Simulation summary

Calculations on La2CuIrO6 (P21/c, No. 14) with r2SCAN yield a sizes of spin moments (with spin-orbit coupling, Ir) of 0.39 μB and a net spin moment (with spin-orbit coupling) of 1.58 μB per formula unit.

Calculations on NaLiIrF6 (P-31c, No. 163) with r2SCAN yield a sizes of spin moments (with spin-orbit coupling, Ir) of 0.07 μB and a net spin moment (with spin-orbit coupling) of 0.14 μB per formula unit.

Calculations on PbY2IrO8 (Cmmm, No. 65) with r2SCAN yield a sizes of spin moments (with spin-orbit coupling, Ir) of 0.16 μB and a net spin moment (with spin-orbit coupling) of 0.37 μB per formula unit.

Calculations on Rb2CoTe3O12 (R-3m, No. 166) with r2SCAN yield a sizes of spin moments (with spin-orbit coupling, Co) of 0.80 μB.

With r2SCAN, we obtain for CsIrHF6 (P1) a sizes of spin moments (with spin-orbit coupling, Ir) of 0.21 μB and a net spin moment (with spin-orbit coupling) of 0.45 μB per formula unit.

With r2SCAN, we obtain for B19 NbPt a sizes of spin moments (with spin-orbit coupling, Nb) of 0.32 μB.

Calculations on TiFePtZn (F-43m) with r2SCAN yield a sizes of spin moments (with spin-orbit coupling, Ti) of 0.16 μB.

Calculations on NiIrF6 (P-31c, No. 163) with r²SCAN+U yield a sizes of spin moments (with spin-orbit coupling, Ir) of 0.03 μB and a net spin moment (with spin-orbit coupling) of 2.03 μB per formula unit.

With r²SCAN+rVV10, we obtain for Tl2IrBr2F4 (C2/m) a sizes of spin moments (with spin-orbit coupling, Ir) of 0.34 μB and a net spin moment (with spin-orbit coupling) of 0.66 μB per formula unit.

Calculations on CaHfIrO6 (P-31c) with r2SCAN yield a sizes of spin moments (with spin-orbit coupling, Ir) of 1.08 μB and a sizes of spin moments (with spin-orbit coupling, O) of 0.16 μB.

With r2SCAN, we obtain for double perovskite La2NiIrO6 a sizes of spin moments (with spin-orbit coupling, Ir) of 0.21 μB and a net spin moment (with spin-orbit coupling) of 2.03 μB per formula unit.

With r2SCAN, we obtain for Gd6PuO12 (R-3, No. 148) a sizes of spin moments (with spin-orbit coupling, Gd) of 6.80 μB and a sizes of spin moments (with spin-orbit coupling, Pu) of 1.90 μB.